First-principles data

[GFN1-xTB (tight binding)] ordered Si₀.₅Sn₀.₅ (Cm), +1.5% biaxial strain in the (001) plane: energy relative to the unstrained cell = 3.399 meV/atom, mean in-plane stress, positive in tension = 1.359 GPa
[r2SCAN meta-GGA] ordered Hg₀.₂₅Zn₀.₇₅S (P4̄m2), -2.4% biaxial strain in the (001) plane: energy relative to the unstrained cell = 6.206 meV/atom, mean in-plane stress, positive in tension = -2.017 GPa
[SevenNet-l3i5 (machine-learned potential)] Cu₂SnS₃ (Cm), +2% uniaxial strain along [100]: energy relative to the unstrained cell = 1.386 meV/atom, uniaxial stress, positive in tension = 1.091 GPa
[PET-OMat-S (machine-learned potential)] Co2CuAl2 (R-3m), -1.2% biaxial strain in the (0001) plane: energy relative to the unstrained cell = 3.016 meV/atom, mean in-plane stress, positive in tension = -3.250 GPa
[Stillinger-Weber (force field)] ordered Cd₀.₅Zn₀.₅S (P3m1), +2% biaxial strain in the (0001) plane, other dimensions held: energy relative to the unstrained cell = 10.29 meV/atom, mean in-plane stress, positive in tension = 3.593 GPa
[SCAN] Si₃CSn₂ (P3m1), +4.5% biaxial strain in the (0001) plane: energy relative to the unstrained cell = 45.47 meV/atom, mean in-plane stress, positive in tension = 7.100 GPa
[DFT (PBEsol)] cubic Li₂S, +2% biaxial strain in the (001) plane: energy relative to the unstrained cell = 3.539 meV/atom, mean in-plane stress, positive in tension = 1.831 GPa
[PET-OMat-S+D3(BJ) (machine-learned potential)] ordered GaTe₀.₅Se₀.₅ (P3m1), +1.6% biaxial strain in the (0001) plane, other dimensions held: energy relative to the unstrained cell = 4.242 meV/atom, mean in-plane stress, positive in tension = 1.521 GPa
[SevenNet-0+D3(BJ) (machine-learned potential)] Hf3S4Se2 (P-3m1), +1.5% biaxial strain in the (0001) plane, other dimensions held: energy relative to the unstrained cell = 4.844 meV/atom, mean in-plane stress, positive in tension = 2.265 GPa
[DFT (PBE)] Ga₆PAs₂Sb₃ (Pm), -0.75% uniaxial strain along [001]: energy relative to the unstrained cell = 0.496 meV/atom, uniaxial stress, positive in tension = -0.710 GPa
[MACE-MPA-0 (machine-learned potential)] ordered Sn₀.₅Ge₀.₅ (Imm2), -2% uniaxial strain along [010]: energy relative to the unstrained cell = 1.777 meV/atom, uniaxial stress, positive in tension = -1.000 GPa
[Stillinger-Weber (force field)] ordered CdS₀.₂Se₀.₈ (R3m), +1% biaxial strain in the (001) plane: energy relative to the unstrained cell = 1.955 meV/atom, mean in-plane stress, positive in tension = 1.144 GPa
[DFT (PBEsol)] Pb2ZrTiO6 (P4mm), -1.2% biaxial strain in the (100) plane: energy relative to the unstrained cell = 2.768 meV/atom, mean in-plane stress, positive in tension = -2.828 GPa
[r2SCAN+rVV10+SOC] Sc₃InGa₂N₆ (P3m1), -3.6% biaxial strain in the (0001) plane: energy relative to the unstrained cell = 48.73 meV/atom, mean in-plane stress, positive in tension = -21.23 GPa
[rVV10] Ge4SSe2Te (Pm), +2.25% biaxial strain in the (001) plane: energy relative to the unstrained cell = 5.876 meV/atom, mean in-plane stress, positive in tension = 1.535 GPa
[SevenNet-0 (machine-learned potential)] LaErPAs (R3m), +0.5% uniaxial strain along [0001]: energy relative to the unstrained cell = 0.148 meV/atom, uniaxial stress, positive in tension = 0.370 GPa
[PET-OMAD-S (machine-learned potential)] Cu₆ZnGe (P6̄m2), +1.6% biaxial strain in the (0001) plane, other dimensions held: energy relative to the unstrained cell = 5.651 meV/atom, mean in-plane stress, positive in tension = 4.548 GPa
[PET-OMAD-S (machine-learned potential)] TiPtSiGe (Pmc2₁), +1.5% biaxial strain in the (001) plane (remark: doubtful: it relaxed to a cell whose proportions differ from the given one's by over 8%): energy relative to the unstrained cell = 3.847 meV/atom, mean in-plane stress, positive in tension = 2.590 GPa
[MEAM (force field)] CoCu (R-3m), -0.75% uniaxial strain along [11-20]: energy relative to the unstrained cell = 0.421 meV/atom, uniaxial stress, positive in tension = -1.565 GPa
[MACE-MPA-0 (machine-learned potential)] ordered Mg₀.₅Zn₀.₅Te (R3m), -1% uniaxial strain along [11-20]: energy relative to the unstrained cell = 0.461 meV/atom, uniaxial stress, positive in tension = -0.461 GPa
[PET-OMAD-S (machine-learned potential)] Ag3VO4 (P-1), +1% biaxial strain in the (001) plane: energy relative to the unstrained cell = 0.485 meV/atom, mean in-plane stress, positive in tension = 0.529 GPa
[r2SCAN meta-GGA] GeTe, 2D slab, -1% biaxial strain in its plane: energy relative to the unstrained cell = 1.724 meV/atom, mean in-plane stress, positive in tension = -0.491 N/m
[PET-OMat-S (machine-learned potential)] TaSi₂C₃ (P3m1), +1% biaxial strain in the (0001) plane: energy relative to the unstrained cell = 3.190 meV/atom, mean in-plane stress, positive in tension = 4.210 GPa
[PET-MAD-S 1.6 (machine-learned potential)] InTaO₄ (Cmmm), +2% biaxial strain in the (100) plane: energy relative to the unstrained cell = 13.23 meV/atom, mean in-plane stress, positive in tension = 8.213 GPa
[PET-OMAD-S (machine-learned potential)] Ta₂WMo₂ (Fmmm), +0.8% uniaxial strain along [001]: energy relative to the unstrained cell = 0.645 meV/atom, uniaxial stress, positive in tension = 1.564 GPa
[PET-MAD-S 1.6 (machine-learned potential)] HfZr₆CN₆ (Cm), -0.75% biaxial strain in the (100) plane: energy relative to the unstrained cell = 2.155 meV/atom, mean in-plane stress, positive in tension = -3.793 GPa
[PET-OMat-S (machine-learned potential)] TaNb2N3 (P21/m), +2% uniaxial strain along [001]: energy relative to the unstrained cell = 2.780 meV/atom, uniaxial stress, positive in tension = 3.929 GPa
[MEAM (force field)] wurtzite AlN, +1.6% biaxial strain in the (10-10) plane: energy relative to the unstrained cell = 4.872 meV/atom, mean in-plane stress, positive in tension = 4.543 GPa
[DFT (PBE)] Hf3ZrO8 (I-42m), +2% biaxial strain in the (001) plane: energy relative to the unstrained cell = 14.84 meV/atom, mean in-plane stress, positive in tension = 10.53 GPa
[CHGNet 0.3.0 (machine-learned potential)] ordered Zr₀.₂₅Ti₀.₇₅O₂ (Cm), +3% biaxial strain in the (010) plane: energy relative to the unstrained cell = 13.01 meV/atom, mean in-plane stress, positive in tension = 5.316 GPa
[r2SCAN meta-GGA] CdBr2, sheet, -0.75% biaxial strain in its plane: energy relative to the unstrained cell = 0.688 meV/atom, mean in-plane stress, positive in tension = -0.316 N/m
[DFT-LDA] ScZnInO4 (R3m), +1% biaxial strain in the (0001) plane: energy relative to the unstrained cell = 2.553 meV/atom, mean in-plane stress, positive in tension = 3.252 GPa